Computed values

compound & space group & system & method & remark & net magnetic moment μ [μB/atom] \\
\hline
TiAl & Fd-3m & - & DFT-PBEsol & - & 0.57 \\
Cr1 Rh4 & I4/m & +1% uniaxial strain along [100], other dimensions held & DFT-r2SCAN & - & 0.34 \\
NiCu3 & Pm-3m & on the lattice of PtCu3 & SCAN+rVV10 & - & 0.00 \\
CoCuPt8 & Cmmm & - & DFT-r2SCAN & - & 0.42 \\
Re3 S3 Se1 Te2 & Cm & - & DFT (LDA) & - & 0.00 \\
Ag1 C1 Co3 & Pm$\bar{3}$m & - & DFT-HSE06 & - & 1.19 \\
B2 Mn2 Rh1 & Cmmm & - & MGGAC & - & 1.38 \\
Ca1 Fe1 O1 S1 & P2$_1$ & -2.4% biaxial strain in the (100) plane & HISS & - & 0.00 \\
Fe3 Ni1 Ta2 & R$\bar{3}$m & - & DFT-r2SCAN & - & 0.62 \\
ordered MnS$_{0.25}$Te$_{0.75}$ & R3m & - & BLYP & not the ground state & 2.44 \\
VTe2 & P-6m2 & - & DFT-HSE06 & - & 0.33 \\
Ag1 Cu3 Rh2 & P4/mmm & - & DFT-PBEsol & - & 0.13 \\